First-principles data

At the DFT (r2SCAN) level, hexagonal TaW6N8 (space group P63/mmc) shows a cell volume per atom of 10.6 Å3/atom.

At the DFT (r2SCAN) level, tetragonal MnFe3 (space group P4/mmm) shows a cell volume per atom of 12.1 Å3/atom.